DFT results

[LDA] cation-deficient wurtzite AlN with 2.08% of cation sites vacant to compensate O on 6.25% of anion sites, (0001) film at +1% biaxial strain, Al47N45O3 cell, uniform polarization reversal through the layered hexagonal structure (remark: the same calculation in r2SCAN+rVV10 missed its lab check; real films switch at far lower fields): intrinsic Ec from the steepest slope of the path (forward) = 31.5 MV/cm, intrinsic Ec from the steepest slope of the path (backward) = 31.5 MV/cm
[r2SCAN+rVV10] wurtzite GaN with Zn on 8.33% of the cation sites and Ti on 8.33% of the cation sites, (0001) film at +2% biaxial strain, one quasi-random Ga40Zn4Ti4N48 cell, uniform polarization reversal through the layered hexagonal structure (remark: this method missed its lab check; real films switch at far lower fields): intrinsic Ec from the steepest slope of the path (forward) = 29.8 MV/cm, intrinsic Ec from the steepest slope of the path (backward) = 29.3 MV/cm
[PBEsol] polar orthorhombic (Pca21) Hf0.5Zr0.5O2, (011) film at +2% biaxial strain, one quasi-random Hf16Zr16O64 cell, uniform polarization reversal with the polar and spacer layers swapping roles (remark: the same calculation in r2SCAN+rVV10 missed its lab check; real films switch at far lower fields): intrinsic Ec from the steepest slope of the path (forward) = 13.4 MV/cm, intrinsic Ec from the steepest slope of the path (backward) = 12.9 MV/cm
[PBEsol] o-ZrO2 (Pca2_1) anion-doped with S on 3.12% of the anion sublattice, stress-free, Zr32O62S2 cell, uniform polarization reversal with the polar and spacer layers swapping roles (remark: the same calculation in r2SCAN+rVV10 missed its lab check; real films switch at far lower fields): intrinsic Ec from the steepest slope of the path (forward) = 12.1 MV/cm, intrinsic Ec from the steepest slope of the path (backward) = 8.1 MV/cm
[r2SCAN] Pca2₁ HfO2 with 6.25% Gd on cation sites, compensated by vacancies on 1.56% of O sites, (001) film at -1% biaxial strain, one quasi-random Hf30Gd2O63 cell, uniform polarization reversal with oxygen crossing the cation planes, through Pbcm (remark: the same calculation in r2SCAN+rVV10 missed its lab check; real films switch at far lower fields): intrinsic Ec from the steepest slope of the path (forward) = 19.5 MV/cm, intrinsic Ec from the steepest slope of the path (backward) = 19.1 MV/cm
[r2SCAN] polar orthorhombic (Pca21) ZrO2 with Y on 12.5% of the cation sites and W on 6.25% of the cation sites, stress-free, one quasi-random Zr26Y4W2O64 cell, uniform polarization reversal with oxygen crossing the cation planes, through Pbcm (remark: the same calculation in r2SCAN+rVV10 missed its lab check; real films switch at far lower fields): intrinsic Ec from the steepest slope of the path (forward) = 16.2 MV/cm, intrinsic Ec from the steepest slope of the path (backward) = 18.3 MV/cm
[PBEsol] (Zn, Ge)-codoped w-AlN with Zn on 25% and Ge on 25% of cation sites, stress-free, one quasi-random Al24Zn12Ge12N48 cell, uniform polarization reversal through the layered hexagonal structure (remark: the same calculation in r2SCAN+rVV10 missed its lab check; real films switch at far lower fields): intrinsic Ec from the steepest slope of the path (forward) = 38.2 MV/cm, intrinsic Ec from the steepest slope of the path (backward) = 35.8 MV/cm
[r2SCAN] wurtzite AlN with Mg on 16.7% of the cation sites and Ti on 16.7% of the cation sites, (0001) film at -2% biaxial strain, one quasi-random Al32Mg8Ti8N48 cell, uniform polarization reversal through the layered hexagonal structure (remark: the same calculation in r2SCAN+rVV10 missed its lab check; real films switch at far lower fields): intrinsic Ec from the steepest slope of the path (forward) = 35.6 MV/cm, intrinsic Ec from the steepest slope of the path (backward) = 34.8 MV/cm
[r2SCAN] wurtzite Al0.75Sc0.25N with Zr on 6.25% of the cation sites and compensating vacancies on 2.08% of the cation sites, (0001) film at -1% biaxial strain, one quasi-random Al32Sc12Zr3N48 cell, uniform polarization reversal through the layered hexagonal structure (remark: the same calculation in r2SCAN+rVV10 missed its lab check; real films switch at far lower fields): intrinsic Ec from the steepest slope of the path (forward) = 24.6 MV/cm, intrinsic Ec from the steepest slope of the path (backward) = 24.3 MV/cm
[LDA] O-deficient orthorhombic Pca2_1 HfO2 with uncompensated vacancies on 3.12% of the O sites, (111) film at +2% biaxial strain, Hf32O62 cell, uniform polarization reversal with the polar and spacer layers swapping roles (remark: the same calculation in r2SCAN+rVV10 missed its lab check; another path to the same state is lower; real films switch at far lower fields): intrinsic Ec from the steepest slope of the path (forward) = 20.4 MV/cm, intrinsic Ec from the steepest slope of the path (backward) = 17.1 MV/cm
[LDA] N-doped Pca2₁ HfO2 with N substituting on 3.12% of the anion sublattice and compensating O vacancies on 1.56% of O sites, (111) film at 0% biaxial strain, Hf32O61N2 cell, uniform polarization reversal with oxygen crossing the cation planes, through Pbcm (remark: the same calculation in r2SCAN+rVV10 missed its lab check; real films switch at far lower fields): intrinsic Ec from the steepest slope of the path (forward) = 22.0 MV/cm, intrinsic Ec from the steepest slope of the path (backward) = 21.4 MV/cm
[r2SCAN] wurtzite-structure ZnO with 8.33% cation-site occupancy by indium and 4.17% charge-compensating metal-site vacancies, stress-free, one quasi-random Zn42In4O48 cell, uniform polarization reversal through the layered hexagonal structure (remark: the same calculation in r2SCAN+rVV10 missed its lab check; real films switch at far lower fields): intrinsic Ec from the steepest slope of the path (forward) = 12.9 MV/cm, intrinsic Ec from the steepest slope of the path (backward) = 13.1 MV/cm
[r2SCAN] Pca2₁ Hf0.5Zr0.5O2 with 6.25% Gd on cation sites, compensated by vacancies on 1.56% of O sites, (001) film at +2% biaxial strain, one quasi-random Hf15Zr15Gd2O63 cell, uniform polarization reversal with oxygen crossing the cation planes, through Pbcm (remark: the same calculation in r2SCAN+rVV10 missed its lab check; real films switch at far lower fields): intrinsic Ec from the steepest slope of the path (forward) = 17.0 MV/cm, intrinsic Ec from the steepest slope of the path (backward) = 16.6 MV/cm
[PBEsol] Pca2₁ HfO2 with Ca on 3.12% and Mo on 3.12% of the cation sites, stress-free, one quasi-random Hf30CaMoO64 cell, uniform polarization reversal with oxygen crossing the cation planes, through Pbcm (remark: the same calculation in r2SCAN+rVV10 missed its lab check; real films switch at far lower fields): intrinsic Ec from the steepest slope of the path (forward) = 19.4 MV/cm, intrinsic Ec from the steepest slope of the path (backward) = 20.5 MV/cm
[LDA] Pca2₁ HfO2 with La on 6.25% and Nb on 6.25% of the cation sites, (001) film at 0% biaxial strain, one quasi-random Hf28La2Nb2O64 cell, uniform polarization reversal with the polar and spacer layers swapping roles (remark: the same calculation in r2SCAN+rVV10 missed its lab check; real films switch at far lower fields): intrinsic Ec from the steepest slope of the path (forward) = 16.0 MV/cm, intrinsic Ec from the steepest slope of the path (backward) = 30.7 MV/cm
[LDA] N,F-codoped polar orthorhombic Hf0.5Zr0.5O2 (Pca2_1) with N on 1.56% and F on 1.56% of the anion sites, stress-free, one quasi-random Hf16Zr16O62NF cell, uniform polarization reversal through the tetragonal structure (remark: the same calculation in r2SCAN+rVV10 missed its lab check; real films switch at far lower fields): intrinsic Ec from the steepest slope of the path (forward) = 14.9 MV/cm, intrinsic Ec from the steepest slope of the path (backward) = 14.3 MV/cm